Simulation summary

Calculations on the reaction Rh(C2H4)2(Cp)* → Rh(C2H4)2* + (Cp)* on Rh(211) precovered with 7.9 O per nm² (1.78 nm² of surface per periodic cell) with RPBE//rev-vdW-DF2 (remark: the layer rearranges into a higher form than its reference, and a lower one may exist; an adsorbate's ring lies on the surface, and has nearly left its metal; an adsorbed state may be short-lived; only an estimate, as no saddle converged; the reactant is unbound in this method, so this means little) yield an ETS − EIS, with the adsorbed reactant as initial state of 0.28 eV. With r²SCAN+rVV10//rev-vdW-DF2, we obtain for H abstraction from adsorbed Mo((CH3)3CN)2(N(CH3)2)2, giving Mo((CH3)3CN)2(CH3NCH2)(N(CH3)2)* and H*, on Mo(321) at a CO precoverage of 5.4 nm⁻² (1.67 nm² of surface per periodic cell) (remark: the same calculation in rev-vdW-DF2 missed its lab check on clean surfaces' barriers; the barrier may be far too high, as the path may not begin at the reactant's lowest pose) an ETS − EIS, with the adsorbed reactant as initial state of 1.11 eV and an apparent activation energy relative to the gas-phase reactant of -2.65 eV. Calculations on *CHCHCHCHCCH2C → *CHCCHCHCCH2C + *H over Ir(100) with rev-vdW-DF2 (remark: this method missed its lab check) yield an ETS − EIS, with the adsorbed reactant as initial state of 0.13 eV. Calculations on the reaction Ru(CH2CHCH2)2(cod)* → Ru(CH2CHCH2)(CH2CHCH)(cod)* + H* on Ru(0001) precovered with 7.5 CO per nm² (1.59 nm² cell, cod: 1,5-cyclooctadiene) with rev-vdW-DF2 (remark: this method missed its lab check on clean surfaces' barriers) yield an ETS − EIS, with the adsorbed reactant as initial state of 0.61 eV. Calculations on the reaction RuH2(PF3)4* → RuH2(PF3)3* + PF3* on Al/Ru-terminated RuAl(110) with r²SCAN+rVV10//rev-vdW-DF2 (remark: the same calculation in rev-vdW-DF2 missed its lab check; a pose with a barely broken bond is lower; only an estimate, as no saddle converged; the slab's lower magnetic state isn't used) yield an ETS − EIS, with the adsorbed reactant as initial state of 0.28 eV.